Crystal & Symmetry & experiment & Method & Formation energy from the elements [eV/atom] \\
\hline
RuLu2 & I4/mcm & - & r²SCAN & -0.41 \\
Zn3K2SiAs4 & Ibam & - & r²SCAN & -0.47 \\
Al4LuLa & F-43m & - & r2SCAN+rVV10 & -0.49 \\
InZn2AgTe4 & I-42m & - & HSE & -0.51 \\
Sc2SeS2 & Immm & - & HSE06+D3 & -2.12 \\
cinnabar-type mercuric selenide & - & HgSe (sphalerite, F-43m): formation enthalpy = -0.304 eV/atom & HSE06+D3 & -0.28 \\
Ga3Hf2Sc & Amm2 & - & r²SCAN & -0.61 \\
In3CdLi4 & P-4m2 & - & r2SCAN+rVV10 & -0.36 \\